Computed values

B2NP (space group P-4m2) was studied in PET-OMAD-S (machine-learned potential), where its bulk modulus B_0 equals 224 GPa.